Calculated properties

transition-state theory on RPBE//r2SCAN+rVV10 predicts that the reaction O-Hf(OMe)3* → O-HfH(OMe)2* + H2C=O (β-hydride elimination; following O-H* + Hf(OMe)4 → O-Hf(OMe)3* + MeOH; the grafted Hf is bonded to one O and one OH of the surface) on silanol-terminated SiO2(101) in the α-cristobalite structure, αOH = 4.9 OH/nm² (single silanols only) (in-plane supercell area 1.63 nm²) (remark: not checked against measurements; the products lie above the transition state; the saddle may be that of another motion) has a base-10 logarithm of the barrier-crossing rate constant in s⁻¹ at 100 °C of -19.8, a base-10 logarithm of the barrier-crossing rate constant in s⁻¹ at 200 °C of -12.9, a base-10 logarithm of the barrier-crossing rate constant in s⁻¹ at 300 °C of -8.4 and a base-10 logarithm of the barrier-crossing rate constant in s⁻¹ at 400 °C of -5.2.
HSE06 hybrid DFT predicts that an O atom (bonded to 2 Ga at 1.84 to 1.88 Å and 1 Zn at 1.98 Å; 3.9 Å into the amorphous InGa3Zn2O8 from the interface) in a stack of bilayer of a-Al2O3 on top of a-InGa3Zn2O8 (remark: one small model of the interface) has a ground-state O partial charge from intrinsic atomic orbitals of -0.93 e.
scalar-relativistic LDA predicts that a single gas-phase pair of neutral Ca and Pb atoms (lowest-energy state found, with respect to the isolated atoms) (remark: not checked against measurements; lacks spin-orbit coupling, which matters here) has a pair interaction energy at an interatomic distance of 1 Å of 189.2 eV, a pair interaction energy at an interatomic distance of 1.1 Å of 127.0 eV, a pair interaction energy at an interatomic distance of 1.2 Å of 86.36 eV, a pair interaction energy at an interatomic distance of 1.3 Å of 58.99 eV, a pair interaction energy at an interatomic distance of 1.4 Å of 40.32 eV and a pair interaction energy at an interatomic distance of 1.5 Å of 27.51 eV.
r2SCAN-D4//ωB97X-D3(BJ) gives an intermediate in the gas-phase ligand-exchange reaction NbF5 + TiCl4 → NbClF4 + TiCl3F (on the singlet surface, new bonds made with the old ones still present) (remark: not checked against measurements) an enthalpy relative to the separated reactants at 298 K of -33.4 kJ mol⁻¹.
HSE06 ΔSCF on r2SCAN geometries gives a Zn atom (neighbours O at 1.93, 2.04, 2.12 and 2.15 Å; H at 1.77 Å; nearest metal Zn at 2.66 Å; 1.77 Å from the defect) at interstitial H (charge -1; as H on metal; nearest metals Zn at 1.8 Å, Zn at 1.9 Å, In at 2.1 Å, Zn at 2.9 Å and Zn at 3.0 Å) in amorphous indium zinc oxide with an atomic In:Zn ratio of 1:3 (remark: not checked against measurements; a learned potential made the glass; usually not the lowest form at this charge; without the cell's charged background, about 0.2 eV higher per unit of positive charge) an EB(Zn 2p) − ⟨EB(Zn 2p, defect-free film)⟩ of -0.14 eV.
rev-vdW-DF2 predicts that the surface step WO2Cl2* + B* → WO2Cl* + BCl* on the (110) face of tungsten (remark: this method missed its lab check; a pose with a barely broken bond is lower) has a reaction barrier referenced to the separately adsorbed reactants of 0.49 eV.
scalar-relativistic r2SCAN gives a single gas-phase pair of neutral Te and I atoms (lowest-energy electronic solution found, classical scattering integral over the repulsive part of the pair potential, I impact on Te at rest, energy as E_lab) (remark: not checked against measurements) a nuclear stopping cross section at 199 eV of 612 eV Å², a nuclear stopping cross section at 598 eV of 1160 eV Å², a nuclear stopping cross section at 1995 eV of 2160 eV Å² and a nuclear stopping cross section at 5984 eV of 3430 eV Å².
r2SCAN meta-GGA gives a Zn atom (bonded to 4 O; 3.16 Å from the defect) at an O vacancy holding one H (charge -1; as H on metal; the missing O was bonded to 2 In and 1 Ga; nearest metals In at 1.9 Å, Ga at 1.9 Å, In at 2.1 Å, Zn at 3.9 Å and Zn at 3.9 Å) in amorphous InGaZnO4 with a low mass density of 5.53 g cm⁻³ (remark: not checked against measurements; a learned potential made the glass; metals trap two of the electrons, and in HSE06 such forms are almost never as stable as charge +1; without the cell's charged background, about 0.2 eV higher per unit of positive charge; with the core hole its sign may differ) an initial-state Zn 1s core-level binding energy shift relative to the Zn average in the defect-free film of -0.46 eV and a change in the atom's initial-state Zn 1s binding energy on introducing the defect of -0.14 eV.
vdW-DF2 gives HNEtMe adsorbed on bare Mo(110) (adsorbed without dissociation, 0.89/nm²) a shortest N(adsorbate)-Mo(surface) bond length of 2.47 Å.
LAK on r2SCAN geometries gives InP (F-43m) with Se on 3.12% of the P sites (6.1×10²⁰ cm⁻³) (periodic array of neutral dopants, at the undoped r2SCAN+rVV10 lattice, no spin-orbit coupling) (remark: the same calculation in HSE06 missed its lab check) a computed dopant-induced band-gap change ΔEg between host-derived band edges of -0.028 eV.
LAK on r2SCAN geometries predicts that an In atom (bonded to 6 O; 3.11 Å from the defect) at interstitial H (charge -1; as H on metal; nearest metals In at 1.9 Å, In at 2.0 Å, In at 2.8 Å, In at 2.8 Å and In at 3.1 Å) in In2O3 in the amorphous state (remark: such values missed their lab check, which had only other elements; a learned potential made the glass; usually not the lowest form at this charge; includes a lasting rearrangement of the glass) has a C_Q(¹¹⁵In) of 142 MHz.
B3LYP-D4/C-PCM predicts that Si–N bond scission by aqueous HF/H3PO4 in the SiN_x model cluster SiF3-N(SiH3)2 (3 extra explicit H2O, [preassociated etchant] = 1 M, associative mechanism) (remark: this method missed its lab check; ωB97M-V's Si-N barriers are far below those from measured etch rates) has a ΔG(lower → upper point) at T = 25 °C using the barrier-determining pair from ωB97M-V of 53.3 kJ mol⁻¹.
rev-vdW-DF2 gives an adlayer of Cp on Al/Ir-terminated IrAl(110) (1.79 nm² cell) (remark: not checked against measurements) an integral formation energy per adsorbate at 0.6 nm⁻², CH4(g)/H2(g) references of 4.72 eV, an integral formation energy per adsorbate at 1.1 nm⁻², CH4(g)/H2(g) references of 4.73 eV, an integral formation energy per adsorbate at 1.7 nm⁻², CH4(g)/H2(g) references of 4.74 eV, an integral formation energy per adsorbate at 2.2 nm⁻², CH4(g)/H2(g) references of 4.76 eV, an integral formation energy per adsorbate at 2.8 nm⁻², CH4(g)/H2(g) references of 4.88 eV and an integral formation energy per adsorbate at 3.9 nm⁻², CH4(g)/H2(g) references of 5.11 eV.
r2SCAN+rVV10 gives the reaction Si-O + H2 → Si-H + H-O of one molecule with one Si-O bond in Si2N2O in the amorphous state (at one 1.68 Å bond picked for a low product, with the attacked Si bonded to 3 O and 1 N, and the leaving O to 2 Si at an angle of 89° to the bond, at the transition state) (remark: a learned potential made the glass) an imaginary frequency (rest of the glass fixed) of 1113 cm-1, a Si(attacked)–O(leaving) distance of 1.94 Å, a Si–H distance (attacked atom to the molecule's attacking atom) of 1.67 Å, an attacking hydrogen–transferred hydrogen separation of 1.11 Å and a r(leaving O···transferred H) of 1.14 Å.
r2SCAN meta-GGA gives Ga diffusion in bulk fcc Au (remark: this method missed its lab check) an Em(Ga_Au–V_Au) of 0.29 eV.
r2SCAN+rVV10 predicts that a top Al atom (originally bonded to 3 O and 3 F) carrying 1 C2H5 (the surface has 1 F fewer) on α-Al2O3(0001) slab with a fluorinated surface holding 15.3 F per nm² (1.37 nm² slab cell) has a net Bader charge on the Al atom of 2.58 e, a total ligand charge from Bader analysis of -0.74 e, an outward displacement Δz of the aluminum atom of 0.08 Å, a d_min(Al–surface) of 1.78 Å and a number of remaining Al–surface bonds of 5.
r2SCAN+rVV10 gives the band of the skeletal bend at B bonded to two Cl and Si (mixed with the skeletal bend at Si bonded to B and three Si; motion of the slab's own bonds; one mode per cell) at the reacting site after the step BCl3(g) → BCl2* + Cl* (at the two atoms of one dimer (bare Si and bare Si)) on otherwise H-terminated Si(001)-2×1 (2.4 nm² per periodic cell) (remark: not checked against measurements; this method's intensities are noisy on Si and Ge, and weak ones by twofold or more; the product may have lower forms) an infrared band strength per cell for out-of-plane polarisation of 0.5 km/mol.
r2SCAN+rVV10 predicts that HfO2 (polar orthorhombic Pca2₁) doped with Ba on 3.12% of the cation sublattice and charge-balanced by vacancies on 1.56% of O sites (in-plane lattice fixed to the polar phase's (001) plane at 0% biaxial strain, most stable orientation of this phase, one Hf31BaO63 special quasirandom structure) has an average volume per cation of 33.42 Å³ and a half the trace of the in-plane stress tensor (tensile positive) of 0.0 GPa.
PBE0-D3(BJ)//ωB97X-D3(BJ) predicts that e + TiF4(AsH3) → F + TiF3(AsH3)+ + 2e (dissociative ionization, gas phase) (remark: not checked against measurements) has a thermodynamic threshold (T = 0 K) of 12.72 eV.
r2SCAN + Boltzmann transport gives LiC6 (P6/mmm, hexagonal) (remark: this method missed its lab check) an electron-phonon resistivity at 373 K along [100] of 3.63 μΩ cm, an electrical resistivity due to phonon scattering at 373 K, current along c of 27.5 μΩ cm and an orientationally averaged phonon-limited resistivity at 373 K of 5.11 μΩ cm.
r2SCAN+rVV10 predicts that single Li atom on freestanding pristine monolayer GaSe (TS for passing through the sheet) has a sheet deformation energy of 1.23 eV.
r2SCAN+rVV10//rev-vdW-DF2 gives solid Cu(tfac)2 (molecular crystal, space group P-1, 1 formula unit per primitive cell) (remark: the same calculation in rev-vdW-DF2 missed its lab check on differences between like compounds; melting and decomposition are ignored; a very soft mode may overstate the entropy and pressure) a common logarithm of the equilibrium vapor pressure in Pa at 25 °C of -6.5, a common logarithm of the equilibrium vapor pressure in Pa at 75 °C of -2.9, a common logarithm of the equilibrium vapor pressure in Pa at 125 °C of -0.3, a common logarithm of the equilibrium vapor pressure in Pa at 175 °C of 1.8 and a sublimation temperature at 1 Torr vapor pressure of 457 K.
a collision-limit estimate on CCSD(T)//PBE0-D3(BJ) predicts that the gas-phase reaction TeH(OMe) → TeH + OMe (remark: not checked against measurements; spin-orbit coupling is treated only roughly) has a log10 of the upper limit to the high-pressure-limit rate constant (s⁻¹) at 200 °C of -5.4, a log10 of the upper limit to the high-pressure-limit rate constant (s⁻¹) at 300 °C of -1.5 and a log10 of the upper limit to the high-pressure-limit rate constant (s⁻¹) at 400 °C of 1.2.
HSE06 hybrid DFT gives Hf0.5Zr0.5O2 (polar orthorhombic Pca2₁) doped with La on 18.8% of the cation sublattice and charge-balanced by vacancies on 4.69% of O sites (fully relaxed, single Hf13Zr13La6O61 SQS) (remark: not checked against measurements; the polar phase is strongly distorted) an a lattice parameter of 5.306 Å, a b-axis lattice constant of 5.149 Å and a c of 5.207 Å.
ωB97M-V//r2SCAN+rVV10 predicts that the ligand transfer F* + Hacac → acac* + HF, which hands acac to a top Hf atom (originally bonded to 6 F) on HfF4(100) surface (1.52 nm² slab cell) (remark: not checked against measurements) has an adsorption energy of the reactant in the initial state, negative when bound of -2.17 eV, a net reaction energy including product desorption, relative to the separated reactants of -1.27 eV, a ΔE_rxn (separated reactants → adsorbed products, before desorption) of -1.76 eV, an energy of the desorbed gaseous product relative to its adsorbed state of 0.49 eV and an E_rxn for the most stable form of the surface found, isolated reactants to isolated products of -1.35 eV.
RPBE ΔSCF on r2SCAN+rVV10 geometries predicts that a Co atom (in C10H8Co; bonded to 10 C, and to Ru of the surface) of reacted CoCp2 (split into C10H8Co (on Ru) and 2 × H (on Ru)) on clean (110) surface of RuAl (θ = 1.00 nm⁻²) (remark: not checked against measurements; other products may be lower; less sure for a transition metal in a compound) has a core-level Co 2p3/2 binding-energy shift (relative to Co bonded to 7 C in gaseous CoCp(CO)2, after adding the adsorbate-free surface's work function) of -2.46 eV.
HSE06 on r2SCAN geometries predicts that a Ga atom (bonded to 4 O; 2.80 Å from the defect) at interstitial H (charge -1; as a hydroxyl; nearest metals Zn at 2.5 Å, Ga at 2.5 Å, In at 2.7 Å, Ga at 2.8 Å and Ga at 2.8 Å) in amorphous multicomponent oxide with In, Ga and Zn cations in a mole ratio of 2:2:1 (remark: such values missed their lab check; a learned potential made the glass; metals trap two of the electrons, and in HSE06 such forms are almost never as stable as charge +1) has a nuclear quadrupole coupling constant C_Q of ⁷¹Ga of -19.4 MHz.
PBE0-D3(BJ)//ωB97X-D3(BJ) gives the gas-phase dissociative electron attachment e⁻ + Fe(allyl) → Fe⁻ + allyl (remark: not checked against measurements; a ground state's spin is unsure) a thermodynamic threshold (T = 0 K) of 1.21 eV.
ωB97X-D3(BJ) predicts that gaseous Ti(NH2)(NMe2)⁻ (doublet, anion of: amido(dimethylamido)titanium) has a shortest distance from the central titanium atom to a ligand nitrogen atom of 1.951 Å, a maximum centre-to-ligand Ti–N distance of 1.962 Å and a N–Ti–N valence angle of 132 °.
LAK + Boltzmann transport with a constant mean free path predicts that CrB-type ScSi (r2SCAN-relaxed structure, c < a < b) (remark: not checked against measurements) has a three-axis-averaged transverse orbital Δρ/ρ(0) at Bℓ = 100 T nm (ℓ the mean free path) of 0.63 %, a three-axis-averaged transverse orbital Δρ/ρ(0) at Bℓ = 1000 T nm (ℓ the mean free path) of 27 %, an orbital Δρ/ρ (B ∥ I, three-axis average, Bℓ = 100 T nm) of 0.36 % and an orbital Δρ/ρ (B ∥ I, three-axis average, Bℓ = 1000 T nm) of 15 %.
B2GP-PLYP-D3(BJ)//ωB97X-D3(BJ) gives the electron-induced heterolytic cleavage WO2H → WO2⁺ + H⁻ in the gas phase (remark: not checked against measurements) a thermodynamic threshold (T = 0 K) of 11.36 eV.
r2SCAN+rVV10 gives the etch step *RhCl + *Cl → RhCl2(g) (the Rh is an adatom, and takes Cl from the terrace) on Rh(111) with 1.0 Cl per nm² on its terrace (0.99 nm² cell) (remark: not checked against measurements; r2SCAN+rVV10's magnetism here may be an artefact) a reaction energy with the adsorbed products as the final state of -0.20 eV.